Simulation summary

According to HSE06 on r²SCAN geometries, an O atom (bonded to 3 In and 1 Zn; 3.31 Å from the defect) at interstitial H (charge +1; as a hydroxyl; nearest metals In at 2.4 Å, In at 2.7 Å, Zn at 2.8 Å, Ga at 2.8 Å and In at 2.9 Å) in amorphous InGaZnO4 (remark: such values missed their lab check; a learned potential made the glass) has a ¹⁷O quadrupole coupling C_Q (eQV_zz/h) of -3.45 MHz.